Calculated properties

Crystal  Theory  Theoretical band gap [eV]  experimental value
hexagonal Na3Sb  QSGW  1.65  band gap 1.1 eV (hexagonal, Na3As type, n-type)